formula, space group, theory, mean density of states in a window of roughly ±0.2 eV centred on E_F [states/eV per atom]
AgAuIn3, P2/m, N12, 0.401